compound; symmetry; case; functional; remark; trap level Et − Ev (0/-) [eV]; trap depth Ec − Et (0/-) [eV]
4H-SiC; P63mc; C on Si's site next to interstitial F, on the hexagonal site of Si, net spin 1 μB at charge 0 and 0 μB at charge -1, in a metastable form at charge -1; r2SCAN; "one charge is never the lowest (negative U); the pair isn't bound at some charges; this method missed its lab check"; 2.47; 0.14